DFT results

Compound, System, Functional, Remark, "Potential energy U, with U = 0 for the slab at rest and the projectile infinitely far away [eV]"
rearranged amorphous SiO₂ with F, "one impact of a neutral 15 eV Ar atom, incident along the normal, aimed at a point 0.1 Å from the highest atom, which is F, on a line that passes 0.10 Å from F 0.8 Å above the top and 1.02 Å from Si 0.4 Å below the top, slab at 0 K, at the moment of the greatest force on the projectile", RPBE on r2SCAN geometries, "not checked against measurements; one trajectory, not a mean; a learned potential made the glass", 6.67
amorphous Si₃N₄ bearing fluorine and NH in a rearranged geometry, "one impact of a neutral 25 eV Br atom, perpendicular incidence, target point 0.1 Å from the highest Si, line 0.69 Å from F lying 0.6 Å above the top and 0.10 Å from Si lying 0.8 Å below the top, substrate at 0 K, snapshot at the projectile's force maximum", DFT-r2SCAN, "not checked against measurements; one trajectory, not a mean; a learned potential made the glass", 4.95